r2SCAN+rVV10 predicts that CuAlCr4Te8 (space group F-43m) (remark: may be too low, without LO-TO splitting) has a maximum phonon frequency of 306 cm^-1.
r2SCAN+rVV10 predicts that NH4Al(CO3)(OH)2 (space group Pnma) has a maximum phonon frequency of 3593 cm^-1, a frequency of the highest longitudinal optical (LO) mode at the Γ point of 3593 cm^-1, a centroid of the phonon DOS of 1072 cm^-1, a ΘD from the first moment of the phonon DOS of 2056 K, a largest phonon band gap of 1351 cm^-1 and an energy of zero-point lattice vibrations of 199.4 meV atom⁻¹.
r²SCAN gives BeAl2S4 (space group I-42m) a maximum phonon frequency of 586 cm^-1, a frequency of the highest longitudinal optical (LO) mode at the Γ point of 586 cm^-1, a centroid of the phonon DOS of 319 cm^-1, a ΘD from the first moment of the phonon DOS of 611 K, a largest phonon band gap of 38 cm^-1 and an energy of zero-point lattice vibrations of 59.2 meV atom⁻¹.
r²SCAN gives LiSbO3 (space group Pnna) a maximum phonon frequency of 792 cm^-1, a frequency of the highest longitudinal optical (LO) mode at the Γ point of 792 cm^-1, a centroid of the phonon DOS of 399 cm^-1, a ΘD from the first moment of the phonon DOS of 764 K, a largest phonon band gap of 0 cm^-1 and an energy of zero-point lattice vibrations of 74.1 meV atom⁻¹.
r²SCAN gives Zn2SiO4 phase II a maximum phonon frequency of 991 cm^-1, a frequency of the highest longitudinal optical (LO) mode at the Γ point of 991 cm^-1, a centroid of the phonon DOS of 425 cm^-1, a ΘD from the first moment of the phonon DOS of 816 K, a largest phonon band gap of 211 cm^-1 and an energy of zero-point lattice vibrations of 79.1 meV atom⁻¹. In the lab, Zn2SiO4 (willemite, R-3) shows a Debye temperature of 815 K (298 K, calorimetric, effective value from room-temperature heat capacity).
r²SCAN gives Ba2InO3F (space group P4/nmm) a maximum phonon frequency of 675 cm^-1, a frequency of the highest longitudinal optical (LO) mode at the Γ point of 633 cm^-1, a centroid of the phonon DOS of 223 cm^-1, a ΘD from the first moment of the phonon DOS of 428 K, a largest phonon band gap of 0 cm^-1 and an energy of zero-point lattice vibrations of 41.5 meV atom⁻¹.
r2SCAN+rVV10 gives Rb2CuCl4 (space group Cmce) a maximum phonon frequency of 311 cm^-1, a frequency of the highest longitudinal optical (LO) mode at the Γ point of 311 cm^-1, a centroid of the phonon DOS of 129 cm^-1, a ΘD from the first moment of the phonon DOS of 248 K, a largest phonon band gap of 37 cm^-1 and an energy of zero-point lattice vibrations of 24.0 meV atom⁻¹.
r2SCAN+U predicts that Ba2VO4 (space group P21/c) has a maximum phonon frequency of 788 cm^-1, a frequency of the highest longitudinal optical (LO) mode at the Γ point of 788 cm^-1, a centroid of the phonon DOS of 276 cm^-1, a ΘD from the first moment of the phonon DOS of 529 K, a largest phonon band gap of 215 cm^-1 and an energy of zero-point lattice vibrations of 51.3 meV atom⁻¹.
r²SCAN predicts that CaBiO2Cl (space group P21/m) has a maximum phonon frequency of 621 cm^-1, a frequency of the highest longitudinal optical (LO) mode at the Γ point of 621 cm^-1, a centroid of the phonon DOS of 250 cm^-1, a ΘD from the first moment of the phonon DOS of 479 K, a largest phonon band gap of 0 cm^-1 and an energy of zero-point lattice vibrations of 46.5 meV atom⁻¹.
r²SCAN predicts that Ag2CdSiS4 (space group I-42m) has a maximum phonon frequency of 532 cm^-1, a frequency of the highest longitudinal optical (LO) mode at the Γ point of 532 cm^-1, a centroid of the phonon DOS of 205 cm^-1, a ΘD from the first moment of the phonon DOS of 394 K, a largest phonon band gap of 85 cm^-1 and an energy of zero-point lattice vibrations of 38.2 meV atom⁻¹.
r²SCAN gives BaTa2O6 (space group Pbam) a maximum phonon frequency of 913 cm^-1, a frequency of the highest longitudinal optical (LO) mode at the Γ point of 851 cm^-1, a centroid of the phonon DOS of 343 cm^-1, a ΘD from the first moment of the phonon DOS of 658 K, a largest phonon band gap of 9 cm^-1 and an energy of zero-point lattice vibrations of 63.8 meV atom⁻¹.
r2SCAN+U predicts that perovskite KUO3 has a maximum phonon frequency of 818 cm^-1, a frequency of the highest longitudinal optical (LO) mode at the Γ point of 715 cm^-1, a centroid of the phonon DOS of 245 cm^-1, a ΘD from the first moment of the phonon DOS of 470 K, a largest phonon band gap of 271 cm^-1 and an energy of zero-point lattice vibrations of 45.5 meV atom⁻¹.
r²SCAN gives CoMnCr4S8 (space group F-43m) a maximum phonon frequency of 383 cm^-1, a frequency of the highest longitudinal optical (LO) mode at the Γ point of 378 cm^-1, a centroid of the phonon DOS of 249 cm^-1, a ΘD from the first moment of the phonon DOS of 477 K, a largest phonon band gap of 0 cm^-1 and an energy of zero-point lattice vibrations of 46.3 meV atom⁻¹.
r²SCAN predicts that Na2CS3 (space group C2/c) has a maximum phonon frequency of 937 cm^-1, a frequency of the highest longitudinal optical (LO) mode at the Γ point of 936 cm^-1, a centroid of the phonon DOS of 275 cm^-1, a ΘD from the first moment of the phonon DOS of 527 K, a largest phonon band gap of 371 cm^-1 and an energy of zero-point lattice vibrations of 51.1 meV atom⁻¹.
r²SCAN gives Ba3SrRu2O9 (space group C2/c) a maximum phonon frequency of 778 cm^-1, a centroid of the phonon DOS of 289 cm^-1, a ΘD from the first moment of the phonon DOS of 554 K, a largest phonon band gap of 72 cm^-1, an energy of zero-point lattice vibrations of 53.7 meV atom⁻¹ and a cV(298 K) of 0.364 kJ/(kg K).
r²SCAN gives Sr3CaSn4O12 (space group Pm) a maximum phonon frequency of 746 cm^-1, a frequency of the highest longitudinal optical (LO) mode at the Γ point of 745 cm^-1, a centroid of the phonon DOS of 317 cm^-1, a ΘD from the first moment of the phonon DOS of 609 K, a largest phonon band gap of 44 cm^-1 and an energy of zero-point lattice vibrations of 59.0 meV atom⁻¹.
r²SCAN gives Y4N2SeS2 (space group C2/m) a maximum phonon frequency of 696 cm^-1, a frequency of the highest longitudinal optical (LO) mode at the Γ point of 696 cm^-1, a centroid of the phonon DOS of 244 cm^-1, a ΘD from the first moment of the phonon DOS of 468 K, a largest phonon band gap of 53 cm^-1 and an energy of zero-point lattice vibrations of 45.3 meV atom⁻¹.
r²SCAN gives YBiRuO6 (space group P-31c) (remark: has imaginary modes; may be too low, without LO-TO splitting) a maximum phonon frequency of 582 cm^-1.
r2SCAN+rVV10 gives NaLa6OsI12 (space group R-3) (remark: may be too low, without LO-TO splitting) a maximum phonon frequency of 164 cm^-1.
r2SCAN+rVV10 gives BiAsTeSe2 (space group R3m) a maximum phonon frequency of 214 cm^-1, a frequency of the highest longitudinal optical (LO) mode at the Γ point of 212 cm^-1, a centroid of the phonon DOS of 106 cm^-1, a ΘD from the first moment of the phonon DOS of 203 K, a largest phonon band gap of 0 cm^-1 and an energy of zero-point lattice vibrations of 19.7 meV atom⁻¹.
r²SCAN predicts that Lu2GeO5 (space group Pnma) has a maximum phonon frequency of 847 cm^-1, a frequency of the highest longitudinal optical (LO) mode at the Γ point of 847 cm^-1, a centroid of the phonon DOS of 357 cm^-1, a ΘD from the first moment of the phonon DOS of 685 K, a largest phonon band gap of 16 cm^-1 and an energy of zero-point lattice vibrations of 66.5 meV atom⁻¹.
r2SCAN+rVV10 predicts that Mn2TiS6 (space group P-3m1) (remark: has imaginary modes; may be too low, without LO-TO splitting) has a maximum phonon frequency of 408 cm^-1.
r²SCAN gives LaBiCu2O2Te2 (space group P4mm) (remark: has imaginary modes; may be too low, without LO-TO splitting) a maximum phonon frequency of 500 cm^-1.
r²SCAN gives tetragonal AgInS2 a maximum phonon frequency of 344 cm^-1, a frequency of the highest longitudinal optical (LO) mode at the Γ point of 344 cm^-1, a centroid of the phonon DOS of 171 cm^-1, a ΘD from the first moment of the phonon DOS of 328 K, a largest phonon band gap of 52 cm^-1 and an energy of zero-point lattice vibrations of 31.8 meV atom⁻¹. As measured, AgInS2 (I-42d) has a Debye temperature of 201 K (chalcopyrite).
r²SCAN gives Ta3B4 (space group Immm) a maximum phonon frequency of 780 cm^-1, a centroid of the phonon DOS of 416 cm^-1, a ΘD from the first moment of the phonon DOS of 798 K, a largest phonon band gap of 239 cm^-1, an energy of zero-point lattice vibrations of 77.3 meV atom⁻¹ and a cV(298 K) of 0.209 kJ/(kg K).
r2SCAN+rVV10 predicts that KAgTe (space group P63/mmc) has a maximum phonon frequency of 164 cm^-1, a frequency of the highest longitudinal optical (LO) mode at the Γ point of 160 cm^-1, a centroid of the phonon DOS of 96 cm^-1, a ΘD from the first moment of the phonon DOS of 183 K, a largest phonon band gap of 0 cm^-1 and an energy of zero-point lattice vibrations of 17.8 meV atom⁻¹.
r²SCAN gives Gd4Zr3O12 (space group P-1) a maximum phonon frequency of 716 cm^-1, a frequency of the highest longitudinal optical (LO) mode at the Γ point of 714 cm^-1, a centroid of the phonon DOS of 325 cm^-1, a ΘD from the first moment of the phonon DOS of 623 K, a largest phonon band gap of 26 cm^-1 and an energy of zero-point lattice vibrations of 60.4 meV atom⁻¹.
r²SCAN gives ZnTiN2 (space group P3m1) a maximum phonon frequency of 744 cm^-1 and a frequency of the highest longitudinal optical (LO) mode at the Γ point of 742 cm^-1.
r²SCAN gives Gd3Bi2O8 (space group Cm) (remark: has imaginary modes; may be too low, without LO-TO splitting) a maximum phonon frequency of 607 cm^-1.
r2SCAN+rVV10 predicts that wurtzite InP has a maximum phonon frequency of 346 cm^-1, a frequency of the highest longitudinal optical (LO) mode at the Γ point of 343 cm^-1, a centroid of the phonon DOS of 207 cm^-1, a ΘD from the first moment of the phonon DOS of 397 K, a largest phonon band gap of 128 cm^-1 and an energy of zero-point lattice vibrations of 38.5 meV atom⁻¹. In the lab, InP (zincblende, F-43m) shows a zone-centre LO phonon of 345 cm⁻¹ and a Debye temperature of 420 K (273 K, calorimetric).
r²SCAN gives MgInGaS4 (space group I-4) a maximum phonon frequency of 393 cm^-1, a frequency of the highest longitudinal optical (LO) mode at the Γ point of 393 cm^-1, a centroid of the phonon DOS of 223 cm^-1, a ΘD from the first moment of the phonon DOS of 428 K, a largest phonon band gap of 39 cm^-1 and an energy of zero-point lattice vibrations of 41.5 meV atom⁻¹.
r2SCAN+U predicts that Bi2FeTiO6 (space group P1) has a maximum phonon frequency of 687 cm^-1, a frequency of the highest longitudinal optical (LO) mode at the Γ point of 687 cm^-1, a centroid of the phonon DOS of 296 cm^-1, a ΘD from the first moment of the phonon DOS of 568 K, a largest phonon band gap of 15 cm^-1 and an energy of zero-point lattice vibrations of 55.1 meV atom⁻¹.